crystal & system & theory & remark & result \\
\hline
clean Si(001) 2×1 surface, four-dimer cell & reaction Ge2H6(g) → GeH3* + GeH3* (dissociative adsorption; the two halves go to facing atoms of two dimer rows) at whichever two nearby dimer atoms give the lowest path (bare Si and bare Si), A = 1.18 nm² per surface cell & rev-vdW-DF2//r2SCAN+rVV10 & not checked against measurements & adsorption energy of the reactant before it reacts (negative values mean binding) -0.67 eV; reaction energy for the lowest-energy site found, from separated reactants to product -2.37 eV \\
α-cristobalite SiO$_2$(101) surface with a single-silanol density of 4.9 nm⁻² & reaction In-O-H* + HfCl4 → In-O-HfCl3* + HCl (next cycle's ligand exchange; following O-H* + InMe3 → O-InMe2* + CH4 and then O-InMe2* + H2O → O-InMe(OH)* + CH4 and then O-InMe(OH)* + H2O → O-In(OH)2* + CH4; the grafted In is bonded to one O and one OH of the surface), A = 1.63 nm² per surface cell & r2SCAN+rVV10 & not checked against measurements & adsorption energy of the reactant before it reacts (negative values mean binding) -2.13 eV; reaction energy after desorption of the gaseous product, relative to the separated reactants -0.49 eV; reaction energy from separated reactants to separated products, best site found -0.63 eV; energy change from separated reactants to products still adsorbed on the surface -0.83 eV; desorption energy of the volatile product 0.34 eV \\
Cl-passivated Si(001)-(2×1) with one Ge atom immediately below the reaction site & reaction SiCl2(g) + Cl* → SiCl3* (insertion in a surface bond) at a surface Si atom, A = 2.36 nm² per surface cell & rev-vdW-DF2//r2SCAN+rVV10 & not checked against measurements & adsorption energy of the reactant before it reacts (negative values mean binding) -0.25 eV; energy of the product relative to the separated reactants -1.32 eV \\